DFT-HSE06 gives the point defect Cl_O in rhombohedral Ca3ZnO [R-3m, no. 166] (1 in 7) an electronic DOS in a window of about ±0.4 eV centered on the Fermi energy of 0.432 states/eV per atom.
DFT-PBEsol gives the point defect Ba_Sr in tetragonal SrScAs [I4/mmm, no. 139] (1 in 10) an electronic DOS in a window of about ±0.4 eV centered on the Fermi energy of 1.085 states/eV per atom.
DFT-r2SCAN gives a neutral Hf vacancy (site 2 of 2) in Hf2TaAlC3 [R3m] (28-atom cell) an electronic DOS in a window of about ±0.4 eV centered on the Fermi energy of 0.378 states/eV per atom.
DFT-PBEsol gives the point defect Sn_Sb (8-fold site) in orthorhombic CaZn2Sb2 [Amm2, no. 38] (1 in 12) an electronic DOS in a window of about ±0.4 eV centered on the Fermi energy of 0.193 states/eV per atom.
DFT-r2SCAN predicts that a neutral In vacancy (next to 6 In, 1 Ni and 7 Rh) in Rh5NiIn6 [P2/m] (24-atom cell) has an electronic DOS in a window of about ±0.4 eV centered on the Fermi energy of 0.390 states/eV per atom.
optB86b-vdW gives rhombohedral Sc5C [R-3m, no. 166] an electronic DOS in a window of about ±0.4 eV centered on the Fermi energy of 1.357 states/eV per atom.
DFT-r2SCAN predicts that the point defect Al_Si in tetragonal TiNb2Si2 [P4/mbm, no. 127] (1 in 12) has an electronic DOS in a window of about ±0.4 eV centered on the Fermi energy of 0.305 states/eV per atom.
r2SCAN+rVV10 gives orthorhombic RuSnPb [Ima2, no. 46] an electronic DOS in a window of about ±0.4 eV centered on the Fermi energy of 0.693 states/eV per atom and a mixing enthalpy with respect to I4/mcm RuSn2 and I4/mcm RuPb2 of 18.67 meV atom⁻¹.